hexagonal C1 Hf2 Tl2 [#194] / r²SCAN / E_f: -0.49 eV per atom
orthorhombic Ag1 Cu2 P1 S4 [#31] / r²SCAN / theoretical density: 4.43 g cm⁻³ / decomposition energy ΔEd (compound minus competing phases): -2 meV per atom / E_coh per atom: 3.57 eV per atom